| crystal | symmetry | theory | remark | energy of mixing from Ba5Se4Te and Ba5S4Te in the I4/m structure [meV/atom] |
|---|---|---|---|---|
| Ba5Se2S2Te | Cm | PBE0 | doubtful: it includes the strain energy of another functional's geometry | 3.558 |